DFT results

1. cubic pyrochlore Bi2Ti2O7: DD-r²SCANH with spin-orbit coupling excess of the smallest direct bandgap over the fundamental bandgap at the DD-r2SCANH level 0.00 eV
2. BaLa2Si2O8 in R-3: r2SCAN meta-GGA magnetic moment 0.0 μ_B/atom
3. LaNiSn2 in Cmcm, (131)-oriented surface, no spin: r2SCAN meta-GGA γ_surf 0.9 J/m2
4. Co2Ni in Pnma: r2SCAN meta-GGA largest local moment 2.01 μ_B, volume magnetization μ_0M 1.60 T, modulus of the electron spin polarization P(E_F) 68 %, energy of the lowest non-ferromagnetic order relative to the ferromagnetic state 161 meV per magnetic atom
5. Ag2HgGeSeS3 in Cm: r2SCAN meta-GGA ΔH_f -0.3 eV atom⁻¹
6. SrMg2Pd2 in I4/mmm: r2SCAN meta-GGA ΔH_f -0.6 eV atom⁻¹
7. Li5Ag4Sb3 in P3m1, (10-12)-oriented surface: r2SCAN meta-GGA γ_surf 0.5 J/m2
8. TlBiSb in Imm2: r²SCAN+rVV10 ΔH_f 0.0 eV atom⁻¹
9. rutile CuF2 in P42/mnm: r2SCAN meta-GGA D_calc 4.65 g cm⁻³, formation energy with respect to competing phases 23 meV per atom, cohesive energy per atom 3.69 eV atom⁻¹; vs experimental value: CuF2 (P21/c): density = 4.85 g/cm³, cohesive energy = 3.55 eV per atom (heats of formation)
10. TiIrSn in F-43m: r2SCAN meta-GGA largest local moment 0.60 μ_B, volume magnetization μ_0M 0.19 T, modulus of the electron spin polarization P(E_F) 71 %, energy of the lowest non-ferromagnetic order relative to the ferromagnetic state 30 meV per magnetic atom
11. V2Mo3O14 in P1: r²SCAN+U bulk elastic modulus 48 GPa
12. thoreaulite (SnTa2O6): r²SCAN, of the electrons alone, at long wavelengths refractive index 2.362, linear birefringence 0.190; vs experimental value: refractive index = 2.499 (at 589 nm, greatest principal value)
13. Mg3W3Si4O10S6F2 in P-1: r²SCAN+rVV10 D_calc 4.85 g cm⁻³, formation energy with respect to competing phases 8 meV per atom, cohesive energy per atom 5.99 eV atom⁻¹
14. Zn3InAsSe3 in Pmm2: HSE06 hybrid DFT volume 25 Å³/atom
15. YSc2O4 in Cmcm: DFT (PBEsol) magnetic moment 0.0 μ_B/atom
16. LaN in R3m, (01-12)-oriented surface: r²SCAN+rVV10 (remark: may be polar) γ_surf 0.9 J/m2
17. Li5CoN4 in P4/m: r2SCAN meta-GGA volume 8 Å³/atom
18. YCuTe2 in P3m1, temperature: 300: Boltzmann equation in PET-MAD, on a structure that the potential relaxed and DFT didn't mean lattice thermal conductivity κ_L at 300 K (BTE, machine learning potential) 3.91 W/mK, MLIP-BTE lattice thermal conductivity κ_L in the best-conducting direction at 300 K 4.33 W/mK, smallest eigenvalue of κ_lat (ML potential, phonon BTE, T = 300 K) 3.08 W/mK, max-to-min anisotropy ratio of the phonon thermal conductivity at 300 K from BTE calculations with a machine-learned force field 1.40, isotopically pure mean κ_L at 300 K (MLIP, BTE) 3.94 W/mK, MLIP-BTE average phonon linewidth normalized by frequency at 300 K 1.80 %
19. MnAlB4 in P6/mmm: r2SCAN meta-GGA largest local moment 3.39 μ_B, volume magnetization μ_0M 0.00 T, modulus of the electron spin polarization P(E_F) 0.00 %, energy of the lowest non-ferromagnetic order relative to the ferromagnetic state -43 meV per magnetic atom
20. RbTeO3 in Fm-3m: r2SCAN meta-GGA ΔH_f -1.3 eV atom⁻¹
21. Na2LiMnF5 in Ima2, (411)-oriented surface: r²SCAN+U γ_surf 0.5 J/m2
22. ZrMo6S8 in P-1: HSE06 hybrid DFT calculated minimum direct band gap 0.97 eV, calculated band-gap energy (incl. SOC) 0.87 eV
23. La2RuIrO7 in Imma, (101) surface: r2SCAN meta-GGA γ_surf 1.0 J/m2
24. RuRh3Be16Al4 in Pm: r2SCAN meta-GGA volume 9 Å³/atom